LAK run on monoclinic Sn4PbSe5 (space group C2/m), (100) facet, film thickness 12.2 Å (remark: doubtful: the cells may differ in a second way, such as a distortion that only some of them made, so their differences needn't come from the stated change) finished: electron affinity χ = 3.92 eV
PBEsol run on rhombohedral InSbSnS (space group R3m) finished: lowest optical-branch frequency at the BZ center (negative for an imaginary mode) = 48.06 cm-1
r2SCAN run on orthorhombic RuCo2Nb3Si3 (space group Amm2) finished: net magnetic moment μ = 0.16 μB per atom
HSE12s run on monoclinic BaH4O2Br2 (space group C2/c), (001) facet, film thickness 3.8 Å finished: ionization potential (IP) = 7.21 eV
LDA run on ScOCl, free-standing 2D crystal finished: ionization potential (IP) = 8.48 eV
PET-OMat-S (machine-learned potential) run on trigonal InCaCsBr6 (space group P312), substitutional K on the Cs site, 1 out of 6 finished: energy of substitution = 0.33 eV
PBEsol run on tetragonal MoV2Si (space group P42/mmc), neutral vacant Si site, 32-atom host supercell, chemical potentials taken from the elemental phases finished: formation enthalpy = 5.42 eV
SG4 run on trigonal Ti3S4Se2 (space group P3m1), substitutional As on the Se site (site 2 of 2), 1 out of 8 finished: electronic density of states near the Fermi level (within about 0.4 eV) = 0.305 states/eV per atom